Computed values

compound  space group  case  theory  remark  result  expt.
orthorhombic Co1 Mn2 Si3  Cmmm, orthorhombic  +4.5% axial strain in the [100] direction  PBEsol  -  electronic density of states near the Fermi level (within about 0.4 eV) 0.649 states/eV per atom; largest local magnetic moment (spin contribution) 1.596 Bohr magnetons; uniaxial stress σ (positive in tension) 10.36 GPa  -
monoclinic In1 Y1 Zn1  C2/m, monoclinic  -  r2SCAN  -  minimum distance from In to any other atom 2.684 Å  -
B3N2As  R32  -  r²SCAN+rVV10  -  V/N 13.3 Å³ per atom  -
triclinic Bi1 Sb1 Se3  P$\bar{1}$, triclinic  -  r2SCAN  -  density 6.064 g/cm^3; average nearest-neighbor distance 2.759 Å; a 8.195 Å; b-axis length 8.210 Å; lattice parameter c 11.32 Å  -
naquite (iron monosilicide)  -  +1.5% axial strain in the [110] direction  PET-MAD-S 1.6+D3(BJ) (machine-learned potential)  -  total energy per atom referenced to zero strain 2.414 meV atom⁻¹; uniaxial stress σ (positive in tension) 4.967 GPa  -
monoclinic As2 Ba1 O8 V1  C2/m, monoclinic  +0.5% (001) biaxial strain  HSE06  -  net spin moment 0.08 Bohr magnetons per atom  -
cubic Cl6 Fr2 K1 Sc1  Fm$\bar{3}$m, cubic  -  PBEsol  -  VRH shear modulus G 8.84 GPa; aggregate Young's modulus Y (VRH) 23.05 GPa; c$_{11}$ 44.59 GPa; c$_{12}$ 7.04 GPa; c$_{44}$ 5.05 GPa  -
orthorhombic Mo3 V1  Cmcm, orthorhombic  -  PET-OMat-S (machine-learned potential)  without LO-TO splitting  highest phonon wavenumber at q = 0 (without LO–TO splitting) 289 cm-1  -
orthorhombic Ni2 Pt1 Ru3  Pmma, orthorhombic  in the Fe$_3$PtNi$_2$ lattice  LDA  -  electronic density of states near the Fermi level (within about 0.4 eV) 1.283 states/eV per atom  -
CsGeTaS5  P-1  -  PBEsol  -  V/N 26.0 Å³ per atom  -
SiO2  P6322  -  r²SCAN+D4  -  electron band mass 0.57 m0  SiO2 (amorphous): electron mass = 0.5 m_e (film, tunnelling effective mass, thermally grown thin oxide, Fowler-Nordheim tunnelling)
tetragonal As1 Nb1 Ti1  P4/nmm, tetragonal  -  PBEsol  -  enthalpy of formation -0.53 eV per atom  -
Ta2Sn3Se10  P-3m1  -  r²SCAN+rVV10  -  electronic density of states near the Fermi level (within about 0.4 eV) 0.275 states/eV per atom  -
tetragonal Be1 Ca1 O2  I$\bar{4}$2d, tetragonal  -  PET-OMat-S (machine-learned potential)  without LO-TO splitting  highest phonon wavenumber at q = 0 (without LO–TO splitting) 677 cm-1  -
trigonal As4 B3 Bi2 Ga3  P3m1, trigonal  in the Ga$_3$B$_3$As$_4$Sb$_2$ lattice  PBEsol  -  electronic density of states near the Fermi level (within about 0.4 eV) 0.187 states/eV per atom  -
tetragonal C4 Ga1 Hg1 N4 S4  I$\bar{4}$, tetragonal  -  r2SCAN  -  density 2.788 g/cm^3; average nearest-neighbor distance 1.471 Å; a 11.09 Å; lattice parameter c 4.873 Å; ⟨d$_{NN}$⟩ (Ga site, 4-fold coordination) 1.860 Å  -
Pd2Au5AgHg  P-1  P-1 order with 100% unlike pairs  r2SCAN  -  enthalpy of formation -0.08 eV per atom  -
rhombohedral Cr1 Mn2 S6 Si1  R3, rhombohedral  -  HSE06  -  calculated band gap 0.00 eV  -
tetragonal Cd1 Te4 Zn3  I$\bar{4}$2m, tetragonal  -  PBEsol  -  c$_{33}$ 65.95 GPa; c$_{44}$ 28.13 GPa; polycrystalline Poisson's ratio ν (Hill average) 0.310; longitudinal wave speed c$_L$ in a polycrystal 3.624 km s⁻¹; shear sound speed (polycrystalline) 1.903 km s⁻¹; elastic Debye temperature θ$_D$ 205.2 K  -
LiNbO3-type zinc metagermanate  R3c, rhombohedral  under 3 GPa  HSE06  -  V/N 9.4 Å³ per atom  -
Lu2Si2Se7  C2/m  -  SevenNet-0 (machine-learned potential)  -  bulk modulus 44 GPa  -
orthorhombic C$_3$H$_{20}$N$_4$O$_{10}$  Fmm2, orthorhombic  -  PET-OMat-S+D3(BJ) (machine-learned potential)  without LO-TO splitting  highest phonon wavenumber at q = 0 (without LO–TO splitting) 3421 cm-1  -
trigonal O6 Sn1 V2  P$\bar{3}$1m, trigonal  in the ferromagnetic phase  RPA@r²SCAN  -  enthalpy of formation -2.23 eV per atom  -
cubic Mo1 Ni1 Ti2  Fm$\bar{3}$m, cubic  -  HSE06  -  electronic density of states near the Fermi level (within about 0.2 eV) 0.318 states/eV per atom; mean carrier speed at the Fermi energy 5.322 10⁵ m/s  -